We ran r²SCAN+rVV10 on the reaction Si-N + HF → Si-F + H-N of one molecule with one Si-N bond in amorphous SiOCN with 11% H (modelled as Si40O40N18C10H14) (at one 1.75 Å bond picked for a low product, with the attacked Si bonded to 2 O and 2 N, and the leaving N to 3 Si at angles of 125° and 126° to the bond, before the molecule comes) (remark: the glass is a bond-switching model) and found that its Bader atomic charge Q of the attacked silicon centre is 3.18 e and its AIM charge on the departing nitrogen atom is -2.29 e. When Al substituting for Ir at the Σ3 (112)[1-10] symmetric tilt grain boundary in CsCl-type IrAl (most stable site, one antisite atom per 0.88 nm²) is calculated with r²SCAN, the shortest Al-Ir interatomic distance around the antisite is 2.48 Å, the distance from the Al antisite atom to the nearest other Al atom is 2.66 Å, the Bader charge of the Al antisite is 1.69 e and the Voronoi volume of the Al antisite is 14.4 Å3. When XeF$_2$ on amorphous Al$_2$O$_3$ with 7.2 OH/nm² (molecular adsorption, coverage 0.90 nm⁻²) is calculated with r²SCAN+rVV10 (remark: not checked against measurements; one small patch, and a learned potential made the glass; the surface is metastable, as it has a lower form; at best metastable, as a reacted form is lower in r2SCAN+rVV10), the binding energy to the surface (negative if bound) is -0.92 eV. When an In atom (bonded to 6 O; 3.64 Å from the defect) at an O vacancy (charge 0; the missing O was bonded to 3 In and 1 Ga; nearest metals In at 2.0 Å, Ga at 2.0 Å, In at 2.2 Å, In at 2.5 Å and Zn at 3.5 Å) in amorphous InGaZnO$_4$ with a low mass density of 4.75 g cm⁻³ is calculated with r²SCAN (remark: not checked against measurements; a learned potential made the glass; with the core hole its sign may differ), the In 1s binding energy shift in the initial-state approximation, relative to the In mean in the pristine film is 0.23 eV and the change in the atom's initial-state In 1s binding energy on introducing the defect is -0.15 eV. When single Pd atom on suspended single-layer 1H-NbS$_2$ with one V_S in the top face is calculated with rev-vdW-DF2 (remark: not checked against measurements; from below, a trap on the path costs more to leave), the out-of-plane diffusion barrier across the sheet from the top side, from the landing site is 1.94 eV and the bottom-to-top penetration barrier (E$_b$) from the as-landed adsorbed state is 1.55 eV. When a manganese dopant on a silicon site in 4H-CSi in No. 186 (4H polytype, charge -2, spin 5/2, on the hexagonal site of Si, about C3v symmetry, nucleus: C with 3 Si at 1.81 to 1.82 Å and 1 Mn at 2.07 Å, 2.07 Å from the atom with the most spin, mean of 3 alike) is calculated with r²SCAN on HSE06 geometries (remark: in a test radical the isotropic part was over 25% off the all-electron value), the isotropic ¹³C hyperfine coupling constant is -4.22 MHz and the b(¹³C) (where A∥ = a + 2b) is 1.29 MHz. We ran LAK on YPdTl in P-62m (r2SCAN structure) and found that its ⟨v$_F$⟩ is 5.09 ×10⁵ m/s. We ran PBEsol on rescaled r²SCAN geometries (VASP) on In_Ge at the (0001) I3 (T2) stacking fault in Ge in No. 194 (net charge -1, measured from its energy on the bulk site) (remark: not checked against measurements) and found that its E$_{seg}$ (hexagonal stacking, 1.2 Å from the fault midplane) is -0.001 eV and its site energy ΔE in a cubic (ABC) stacking environment, 2.1 Å from the central plane of the planar defect is 0.020 eV.